{"compound": "amorphous phase of InGaZnO4 (3 K/ps quench)", "system": "Ga atom (bonded to 4 O; 3.46 Å from the defect) at an O vacancy (charge +2; the missing O was bonded to 2 In and 1 Zn; nearest metals In at 2.2 Å, Zn at 2.5 Å, Ga at 2.9 Å, In at 3.4 Å and Zn at 3.5 Å)", "method": "r2SCAN meta-GGA", "remark": "such values missed their lab check; a learned potential made the glass", "quadrupole coupling C_Q of ⁷¹Ga [MHz]": -17.2, "field-gradient asymmetry η": 0.32}